* a 4-atom Ta cluster on bare β-Si3N4(0001), lowest form found, unreacted with the surface: rev-vdW-DF2 (remark: the same calculation in r2SCAN+rVV10 missed its lab check; an atom lies within the surface; rests on an intact structure that is metastable against reacting with the surface; a cluster fell apart in this method; the surface is metastable, as it has a lower form) ΔE per atom relative to bulk metal 0.58 eV, mean adsorption energy per atom relative to free atoms (positive = exothermic) 7.68 eV, fragmentation energy, N → 2 + 2 atoms, both fragments adsorbed 0.17 eV